First-principles data

| compound | symmetry | functional | remark | hole effective mass m<sub>h</sub>* harmonically averaged over directions [m₀] |
|---|---|---|---|---|
| Sn<sub>2</sub>HfSiO<sub>8</sub> | C2/m | MGGAC | - | 1.687 |
| Au<sub>2</sub>Al<sub>2</sub>Se<sub>3</sub>Te | C2 | r2SCAN | doubtful | 0.565 |